Computed values

LDA predicts that α-In<sub>2</sub>Se<sub>3</sub>-prototype In<sub>2</sub>S<sub>3</sub> bilayer (top layer fourfold side down, bottom layer fourfold side up) sliding from AcBbA BcCaB to AcBbA CaAbC (at 1 GPa vertical pressure, sites listed from the bottom up, capitals for anions) (remark: not checked against measurements; a layer's own planes slip at some shifts, so it may keep its form only by symmetry) has a lattice constant a (taken from the isolated layer and kept fixed) of 3.824 Å, a change in the electrostatic potential offset (upper vacuum plateau minus lower) of -20.8 mV, a switchable P_2D (half the absolute change in vertical dipole per area) of 0.092 pC/m and a max. interlayer shear stress of 582 MPa. rev-vdW-DF2 on r²SCAN+rVV10 geometries gives Hf adatom on free-standing 1H-WSe<sub>2</sub> monolayer with a WSe_3 vacancy cut from the upper face, one W removed with three of its Se neighbours (remark: the same calculation in r2SCAN+rVV10 missed its lab check) a binding energy at the most stable site, relative to the free atom (positive = bound) of 8.20 eV and an energy at the most stable site relative to an adatom on the pristine sheet of -6.56 eV. r²SCAN+rVV10 gives a Mg atom (bonded to 7 C, and to Ge of the surface) of intact adsorbed MgCp2 on clean Ge(100)-p(2×2) surface with asymmetric dimers (adsorbate coverage of 0.78 per nm²) (remark: partly dissociated, with a bond stretched by over 18%) a Mg-C bond length (min) of 2.30 Å, a longest Mg–C bond of 2.52 Å, a Mg–Ge bond length to the surface of 2.57 Å and a vertical distance above the highest heavy atom of the adsorbate-free surface of 2.2 Å. ωB97M-V//ωB97X-D3(BJ) predicts that the gas-phase protolysis Ni(CH2CHCH2)Cp + (CH3)3CNH2 → Ni((CH3)3CNH)Cp + CH3CHCH2 (remark: this method missed its lab check on activation energies) has an enthalpy of activation at 298 K (triplet pathway, from separated reactants) of 88.6 kJ/mol.